First-principles data

Co2Ga3 in P-3m1, No. 164, neutral Ga on the Co site, supercell size: 30 atoms | r2SCAN | electronic DOS in a window of about ±0.4 eV centered on the Fermi energy 0.656 states/eV per atom
MgZr2Pt2 in P4/mbm | rev-vdW-DF2 | electronic DOS in a window of about ±0.4 eV centered on the Fermi energy 0.640 states/eV per atom
CoNi2Cu3Al6 in Cmmm, No. 65 | HSE06 | electronic DOS in a window of about ±0.4 eV centered on the Fermi energy 0.188 states/eV per atom | spin polarization near the Fermi level -12.39 % | largest atomic spin magnetic moment 1.377 Bohr magnetons
Ta4NbW5 in P4/mmm, No. 123, Hf on the Nb site, 1/4 substitution | MGGAC | electronic DOS in a window of about ±0.4 eV centered on the Fermi energy 0.783 states/eV per atom